Calculated properties

With r2SCAN+rVV10, we obtain for CsSe4S5 in P-1 a volume per atom of 30.4 Å³ per atom.

With r2SCAN meta-GGA, we obtain for AlRhF6 in Imma a volume per atom of 15.5 Å³ per atom.

With r2SCAN+rVV10, we obtain for tetragonal K2HgSnS4 in I-42m a volume per atom of 25.1 Å³ per atom.

Calculations on hexagonal La2Pd12P7 in P-6 with r2SCAN+rVV10 yield a volume per atom of 15.9 Å³ per atom.